First-principles data

hcp Ru(11-22) with a flat, clean surface, primitive in-plane cell by LAK + Boltzmann transport (remark: the same calculation in r2SCAN missed its lab check) => surface diffuseness 1 − p (0 = fully specular) 0.765, ⟨Δρ·d⟩ per surface, average over current directions, thick film 7.46 μΩ cm nm, excess resistivity × film thickness per surface, thick-film limit, for current flow along [1$\bar{1}$00] 8.12 μΩ cm nm, excess resistivity × film thickness per surface, thick-film limit, for current flow along [11$\bar{2}$$\bar{3}$] 6.80 μΩ cm nm, diffuse scattering fraction 1 - p before relaxation (0 for specular scattering) 0.760, (ρ$_{film}$ − ρ$_0$)·t/2 for a thick film with two identical, totally diffuse surfaces 9.76 μΩ cm nm
Ga vacancy near the interface of Al2O3 on GaN(0001), 3.4 Å inside GaN from its Ga-polar (0001) interface with Al$_2$O$_3$ (interface 1), bonded to 4 N by HSE06 hybrid DFT (remark: one site in one model; this method missed its lab check) => effective correlation energy U_eff at charge state -1 0.26 eV
copper oxide (Cu$_2$O) (space group Pn$\bar{3}$m), H$_{\mathrm{i}}$–V$_{\mathrm{O}}$ center, charge +1, D2d but nearly Td symmetry, atom: the defect's H, with 4 Cu as neighbours by r2SCAN meta-GGA (remark: the H fills the vacancy) => single-atom spring constant k$_{max}$ along the stiffest direction with all other atoms clamped 6.37 eV/Å², on-site IFC (intermediate axis, other atoms fixed) 6.34 eV/Å², on-site IFC (softest axis, other atoms fixed) 5.61 eV/Å², harmonic zero-point energy difference (H minus D) 69 meV
amorphous oxide with a metal composition of In:Ga:Zn = 1:1:2, O atom (bonded to 1 In and 3 Zn; 3.29 Å from the defect) at interstitial H (charge +1; as a hydroxyl; nearest metals In at 2.5 Å, In at 2.6 Å, Zn at 2.7 Å, In at 2.8 Å and Zn at 2.8 Å) by LAK on r2SCAN geometries (remark: such values missed their lab check; a learned potential made the glass) => ¹⁷O quadrupolar coupling constant C_Q 3.83 MHz
indium gallium zinc oxide (InGaZnO$_4$) (space group P2/m), germanium diffusing interstitially, with its cations ordered, path: the lowest for long-range travel along one line, charge +2 by r2SCAN meta-GGA (remark: a rival form or path lies close; not checked against measurements) => activation volume for migration (positive when the barrier increases with pressure) 2.6 Å3, rate of change of the diffusion barrier with equibiaxial tensile strain in the (001) plane -15 meV/%, strain coefficient of the migration energy under uniaxial tension along [100] -16 meV/%
gas-phase dissociative ionization e⁻ + Si(NEtMe)(OMe)3 → Si(NEtMe)(OMe)2 + OCH3⁺ (rearranged) + 2 e⁻ by B2GP-PLYP-D3(BJ)//ωB97X-D3(BJ) (remark: not checked against measurements) => E$_{th}$ (thermochemical, 0 K) 12.42 eV
amorphous indium zinc oxide with an atomic In:Zn ratio of 1:3, O atom (bonded to 1 In and 3 Zn; 3.78 Å from the defect) at interstitial H (charge +1; as a hydroxyl; nearest metals Zn at 2.3 Å, In at 2.7 Å, Zn at 2.7 Å, Zn at 2.8 Å and In at 2.8 Å) by r2SCAN meta-GGA (remark: such values missed their lab check; a learned potential made the glass) => ¹⁷O quadrupolar coupling constant C_Q -1.47 MHz, EFG asymmetry parameter η 0.49
gas-phase dissociative electron attachment e⁻ + AlCl(NEt2) → AlCl⁻ + NEt2 by B2GP-PLYP-D3(BJ)//ωB97X-D3(BJ) (remark: not checked against measurements) => E$_{th}$ (thermochemical, 0 K) 1.82 eV
gaseous acnac⁺, singlet, rearranged, cation of: the neutral radical of the 4-methylamino-3-penten-2-onato ligand by ωB97X-D3(BJ) => charge on the N atom from Hirshfeld population analysis (HPA) 0.07 e, charge on the O atom from Hirshfeld population analysis (HPA) 0.02 e
outward diffusion of O at the Al-terminated Al3Ta(110) surface, 1.4 O atoms/nm², from its most stable site up to 2.15 Å deep to that on the surface by rev-vdW-DF2 + harmonic transition-state theory (remark: not checked against measurements) => log10 k (k in s⁻¹) at 200 °C 6.5, log10 k (k in s⁻¹) at 300 °C 7.7, log10 k (k in s⁻¹) at 400 °C 8.5
Cu(100) surface carrying 3.9 adsorbed oxygen atoms per nm², with no termination before adsorption, removal of one surface atom as Cu(g), 1.01 nm² supercell by rev-vdW-DF2//r2SCAN+rVV10 (remark: not checked against measurements; an upper bound) => energy cost of removal at the easiest site found, with any ligands abstracted from the surface 4.13 eV
Si–Cl bond cleavage in Si(OH)$_3$-Cl by HF in aqueous solution, direct mechanism with no adduct intermediate, 3 additional explicit waters, etchant concentration 1 mol/L by DLPNO-CCSD(T)/CBS//B3LYP-D4 plus ωB97M-V/SMD solvation (remark: this method missed its lab check; the change with temperature is unreliable) => log10 of the pseudo-first-order Eyring rate constant per bond in s⁻¹ at 80 °C and 1 mol/L etchant 3.5